First-principles data

| compound | symmetry | case | method | remark | result |
|---|---|---|---|---|---|
| lambda-WFe$_{2}$ | - | Hf$_\text{W}$ defect, 8.33% Hf doping | r²SCAN | - | density of states N(E) averaged over approximately E$_{F}$ ± 0.4 eV 0.930 states/eV per atom; spin polarisation of the electronic states near the Fermi level -3.42 %; total spin magnetic moment of the cell 54.72 μ_B; largest atomic spin magnetic moment 2.426 μ_B |
| ScPdGa | P-6m2 | (11-20) surface, 8.7 Å film | HSE | doubtful: it includes the strain energy of another functional's geometry | surface energy γ 1.6 J m⁻² |
| tetragonal CdBaCs$_{2}$As$_{2}$ | P-4m2, tetragonal | - | GGA-PBEsol | - | bulk modulus B 21 GPa |
| RhNiCu2 | R-3m | (11-20) surface, 6.4 Å film | PET-OMat-S (machine-learned potential) | - | surface energy γ 2.0 J m⁻² |